Simulation summary

Calculations on a KNbO3(001) thin-film capacitor (polar tetragonal P4mm phase) with Ir-terminated IrAl(001) electrodes at zero bias (short circuit) (film: 17 cation layers, termination: KO, electrodes: IrAl (CsCl prototype) strained to the film, model: abrupt single-domain) with PBEsol on r2SCAN+rVV10 geometries (remark: the same calculation in HSE06 missed its lab check; the electrode is strained by up to 6.1%; sensitive to the k-mesh; carriers spilled into the film in r2SCAN+rVV10, so barriers and fields reflect a pinned band edge, not the interface) yield an electron Schottky barrier height with polarization pointing away from the interface of 0.36 eV, an electron Schottky barrier height with polarization pointing toward the interface of -0.33 eV, a Schottky barrier for holes Φ_Bp (P away from the contact) of 1.19 eV and a p-type SBH (polarization into the interface) of 1.87 eV.

With r2SCAN+rVV10, we obtain for the clean TiN(100) surface with an adsorbed Mn_4 cluster (lowest-energy flat-lying configuration) a shortest Mn-Mn bond length in the cluster of 2.67 angstrom, a nearest-neighbor distance to a surface N atom of 2.04 angstrom, an overall charge state of the cluster from Bader charge analysis of 0.54 e, a sum of the Hirshfeld spin moments of the cluster atoms of 0.0 μ_B and a binding energy of the cluster to the surface, relative to the free cluster in the same frozen geometry (positive if bound) of 6.83 eV.

Calculations on a pair of neutral V and Ta atoms in vacuum (most stable electronic state found within the spin-unrestricted approach) with scalar-relativistic LDA (remark: unlike r2SCAN's) yield a net unpaired electron count at an internuclear distance of 0.35 Å of 0.00, a net unpaired electron count at an internuclear distance of 1.8 Å of 2 and a net unpaired electron count at an internuclear distance of 2 Å of 2.

With CCSD(T)//ωB97X-D3(BJ), we obtain for the gas-phase protolysis IrCp(CO)2 + N2H4 → Ir(NH2NH)(CO)2 + CpH (remark: the same calculation in ωB97M-V missed its lab check on transition metals' reaction enthalpies) a ΔH_r(T = 298 K) of 92.7 kJ/mol.